ZnCd₄MgSe₆ in P3m1 was studied in hybrid DFT (HSE06), where its calculated smallest direct gap equals 1.812 eV.

Within hybrid DFT (HSE06), AlAuS₂ in P3m1 (lattice fixed to that of AgAlS₂) is found to have a calculated smallest direct gap of 2.383 eV.